DFT results

* Na4HfO4 [P-1]: r2SCAN shifted to the HSE06 gap threshold energy for direct absorption of 1 per micrometer 4.91 eV, calculated absorption edge offset above Eg 0.49 eV, threshold energy for direct absorption of 10 per micrometer 5.87 eV, direct optical absorption coefficient α at λ = 589 nm 0.00 per μm, limiting efficiency of a 0.5-micrometre-thick solar cell based on the direct absorption spectrum 0.0 %
* CCd2F2N2 [C2/m]: r2SCAN shifted to the HSE06 gap threshold energy for direct absorption of 1 per micrometer 4.61 eV, calculated absorption edge offset above Eg 1.14 eV, threshold energy for direct absorption of 10 per micrometer 5.27 eV, direct optical absorption coefficient α at λ = 589 nm 0.00 per μm, limiting efficiency of a 0.5-micrometre-thick solar cell based on the direct absorption spectrum 0.0 %
* C9H16B10N2 [P-1]: r2SCAN+rVV10 shifted to the HSE06 gap threshold energy for direct absorption of 1 per micrometer 4.82 eV, calculated absorption edge offset above Eg 0.05 eV, threshold energy for direct absorption of 10 per micrometer 4.87 eV, direct optical absorption coefficient α at λ = 589 nm 0.00 per μm, limiting efficiency of a 0.5-micrometre-thick solar cell based on the direct absorption spectrum 0.0 %
* Cl3FV2 [C2/m]: r2SCAN+U+rVV10 shifted to the HSE06 gap threshold energy for direct absorption of 1 per micrometer 4.40 eV, calculated absorption edge offset above Eg 0.16 eV, threshold energy for direct absorption of 10 per micrometer 5.56 eV, direct optical absorption coefficient α at λ = 589 nm 0.00 per μm, limiting efficiency of a 0.5-micrometre-thick solar cell based on the direct absorption spectrum 0.0 %
* C12H6O4S2 [P21/c]: r2SCAN+rVV10 shifted to the HSE06 gap threshold energy for direct absorption of 1 per micrometer 3.14 eV, calculated absorption edge offset above Eg 0.10 eV, threshold energy for direct absorption of 10 per micrometer 3.21 eV, direct optical absorption coefficient α at λ = 589 nm 0.00 per μm, limiting efficiency of a 0.5-micrometre-thick solar cell based on the direct absorption spectrum 3.0 %
* Rb3AuH4 [Pmmn]: r2SCAN shifted to the HSE06 gap threshold energy for direct absorption of 1 per micrometer 3.02 eV, calculated absorption edge offset above Eg 0.18 eV, threshold energy for direct absorption of 10 per micrometer 3.29 eV, direct optical absorption coefficient α at λ = 589 nm 0.00 per μm, limiting efficiency of a 0.5-micrometre-thick solar cell based on the direct absorption spectrum 4.5 %
* La3O8PuRb3 [R-3m]: r2SCAN shifted to the HSE06 gap threshold energy for direct absorption of 1 per micrometer 3.41 eV, calculated absorption edge offset above Eg 0.29 eV, threshold energy for direct absorption of 10 per micrometer 5.50 eV, direct optical absorption coefficient α at λ = 589 nm 0.00 per μm, limiting efficiency of a 0.5-micrometre-thick solar cell based on the direct absorption spectrum 1.0 %
* C4H4BrKN2O3 [P21/c]: r2SCAN+rVV10 shifted to the HSE06 gap threshold energy for direct absorption of 1 per micrometer 4.53 eV, calculated absorption edge offset above Eg 0.04 eV, threshold energy for direct absorption of 10 per micrometer 5.05 eV, direct optical absorption coefficient α at λ = 589 nm 0.00 per μm, limiting efficiency of a 0.5-micrometre-thick solar cell based on the direct absorption spectrum 0.0 %
* Ba2O11Te2V2 [P21/m]: r2SCAN shifted to the HSE06 gap threshold energy for direct absorption of 1 per micrometer 4.79 eV, calculated absorption edge offset above Eg 0.20 eV, threshold energy for direct absorption of 10 per micrometer 4.83 eV, direct optical absorption coefficient α at λ = 589 nm 0.00 per μm, limiting efficiency of a 0.5-micrometre-thick solar cell based on the direct absorption spectrum 0.0 %
* C12H18N4O2 [C2/c]: r2SCAN+rVV10 shifted to the HSE06 gap threshold energy for direct absorption of 1 per micrometer 4.53 eV, calculated absorption edge offset above Eg 0.00 eV, threshold energy for direct absorption of 10 per micrometer 4.56 eV, direct optical absorption coefficient α at λ = 589 nm 0.00 per μm, limiting efficiency of a 0.5-micrometre-thick solar cell based on the direct absorption spectrum 0.0 %
* Sr2SmNbO6 [P21/c]: r2SCAN shifted to the HSE06 gap (remark: 4f levels left out) threshold energy for direct absorption of 1 per micrometer 5.04 eV, calculated absorption edge offset above Eg 0.24 eV, threshold energy for direct absorption of 10 per micrometer 5.19 eV, direct optical absorption coefficient α at λ = 589 nm 0.00 per μm, limiting efficiency of a 0.5-micrometre-thick solar cell based on the direct absorption spectrum 0.0 %
* AgPF6 [R-3m]: r2SCAN+rVV10 shifted to the HSE06 gap threshold energy for direct absorption of 1 per micrometer 6.78 eV, calculated absorption edge offset above Eg 0.98 eV, threshold energy for direct absorption of 10 per micrometer 9.21 eV, direct optical absorption coefficient α at λ = 589 nm 0.00 per μm, limiting efficiency of a 0.5-micrometre-thick solar cell based on the direct absorption spectrum 0.0 %
* Cs2KFeOF5 [I4mm]: r2SCAN+U shifted to the HSE06 gap threshold energy for direct absorption of 1 per micrometer 3.75 eV, calculated absorption edge offset above Eg 0.09 eV, threshold energy for direct absorption of 10 per micrometer 5.07 eV, direct optical absorption coefficient α at λ = 589 nm 0.00 per μm, limiting efficiency of a 0.5-micrometre-thick solar cell based on the direct absorption spectrum 0.3 %
* CrF6Fe [R-3]: r2SCAN+U shifted to the HSE06 gap threshold energy for direct absorption of 1 per micrometer 3.95 eV, calculated absorption edge offset above Eg 0.07 eV, threshold energy for direct absorption of 10 per micrometer 4.05 eV, direct optical absorption coefficient α at λ = 589 nm 0.00 per μm, limiting efficiency of a 0.5-micrometre-thick solar cell based on the direct absorption spectrum 0.1 %
* BaMo4O16Y2 [C2/c]: r2SCAN shifted to the HSE06 gap threshold energy for direct absorption of 1 per micrometer 4.88 eV, calculated absorption edge offset above Eg 0.14 eV, threshold energy for direct absorption of 10 per micrometer 5.09 eV, direct optical absorption coefficient α at λ = 589 nm 0.00 per μm, limiting efficiency of a 0.5-micrometre-thick solar cell based on the direct absorption spectrum 0.0 %
* CaZn2TeO6 [R3]: r2SCAN shifted to the HSE06 gap threshold energy for direct absorption of 1 per micrometer 4.61 eV, calculated absorption edge offset above Eg 0.67 eV, threshold energy for direct absorption of 10 per micrometer 5.11 eV, direct optical absorption coefficient α at λ = 589 nm 0.00 per μm, limiting efficiency of a 0.5-micrometre-thick solar cell based on the direct absorption spectrum 0.0 %